When the (110) facet of orthorhombic Na₃MnO₄ (No. 31) is calculated with DFT-r2SCAN, the ionization potential is 3.5 eV.

When the (110) surface of KSn2I4Br (Cmcm) is calculated with DFT-r2SCAN, the ionization potential is 5.7 eV.

When the (0001) facet of rhombohedral KLa₄P₃Te₂ (No. 166) is calculated with DFT-r2SCAN, the ionization potential is 1.9 eV.

We ran DFT-r2SCAN on the (110) facet of orthorhombic LiZn₂GaO₄ (No. 31) and found that its ionization potential is 6.3 eV.

When the (001) surface of Cu5O4(O2) (P-1) is calculated with r2SCAN+U+rVV10, the ionization potential is 6.9 eV.

We ran r2SCAN+rVV10 on the (010) surface of CuGa2Al(NH3)Se5 (Pmn21) and found that its ionization potential is 1.2 eV.

When the (0001) facet of rhombohedral Tl₂Ba₅F₁₂ (No. 166) is calculated with r2SCAN+rVV10, the ionization potential is 6.0 eV.

When the (0001) surface of Si2C2H (P-3m1) is calculated with r2SCAN+rVV10, the ionization potential is 4.1 eV.

We ran r2SCAN+rVV10 on the (10-14) facet of rhombohedral sodium gallate (NaGaO₂) (No. 166) and found that its ionization potential is 5.5 eV.

We ran DFT-r2SCAN on the (010) surface of TlSbO4 (P2/c) and found that its ionization potential is 7.5 eV.

When the (110) surface of ZnGa2SnN4 (Cmc21) is calculated with DFT-r2SCAN, the ionization potential is 5.7 eV.

When the (0001) facet of trigonal TlPa₂O₆ (No. 164) is calculated with r2SCAN+rVV10, the ionization potential is 6.0 eV.

We ran r2SCAN+rVV10 on the (110) facet of cubic K₃NaSn₂Se (No. 227) and found that its ionization potential is 2.7 eV.

When the (01-12) facet of rhombohedral KTiO(OH)₃ (No. 167) is calculated with DFT-r2SCAN, the ionization potential is 6.0 eV.

When the (10-10) facet of trigonal BAsO₃ (No. 147) is calculated with r2SCAN+rVV10, the ionization potential is 6.9 eV.

When the (110) facet of inverse spinel magnesium ferrite (No. 74) is calculated with DFT-r2SCAN, the ionization potential is 4.8 eV.

When the (001) facet of monoclinic CuMg(OH)₄ (No. 14) is calculated with r2SCAN+U+rVV10, the ionization potential is 4.5 eV.

When the (131) facet of monoclinic MgScHfN₃ (No. 12) is calculated with DFT-r2SCAN, the ionization potential is 4.0 eV.

We ran DFT-r2SCAN on the (001) surface of Na4ZnWN4 (I222) and found that its ionization potential is 3.3 eV.

When the (100) facet of stetindite (cerium(IV) silicate) is calculated with DFT-r2SCAN, the ionization potential is 7.3 eV.

When the (011) facet of orthorhombic indium vanadate is calculated with DFT-r2SCAN, the ionization potential is 7.9 eV.

We ran DFT-r2SCAN on the (100) surface of VSbO5 (C2/c) and found that its ionization potential is 8.6 eV.

We ran r2SCAN+rVV10 on the (001) facet of tetragonal cesium uranate (Cs₂UO₄) (No. 139) and found that its ionization potential is 3.4 eV.

When the (11-2) facet of monoclinic LiBi₄S₇ (No. 12) is calculated with r2SCAN+rVV10, the ionization potential is 5.5 eV.